Computed values

Task: estimate the DFT-r2SCAN result for amorphous Sn37In34Ga29 oxide (remark: a learned potential made the glass).
Answer: static dielectric constant 14.7

Task: estimate the DFT-r2SCAN result for amorphous Al46Hf27Y27 oxynitride with 46% N (remark: a learned potential made the glass).
Answer: static dielectric constant 17.4

Q: What does DFT-r2SCAN give for amorphous Ge–Te–Se–S (32 at.% Ge, 28 at.% Te, 22 at.% Se and 18 at.% S) (remark: a learned potential made the glass)?
A: The static dielectric constant is 12.8.

Task: estimate the DFT-r2SCAN result for amorphous Ge–As–Se (39 at.% Ge, 22 at.% As and 39 at.% Se) (remark: a learned potential made the glass).
Answer: static dielectric constant 18.9

Task: estimate the DFT-r2SCAN result for amorphous aluminum lutetium lanthanum oxide (Lu/(Al+Lu+La) = 0.2, La/(Al+Lu+La) = 0.14) (remark: a learned potential made the glass).
Answer: static dielectric constant 12.3

Q: What does DFT-r2SCAN give for amorphous Al₀.₄Hf₀.₃₈Y₀.₂₂Ox (remark: a learned potential made the glass)?
A: The static dielectric constant is 16.0.

Q: What does DFT-r2SCAN give for amorphous zinc indium gallium oxide (Zn₀.₆₇In₀.₂Ga₀.₁₃O₁.₁₆₅) (remark: a learned potential made the glass)?
A: The static dielectric constant is 12.9.

Q: What does DFT-r2SCAN give for amorphous Sn–Se (14 at.% Sn and 86 at.% Se) (remark: a learned potential made the glass)?
A: The static dielectric constant is 10.5.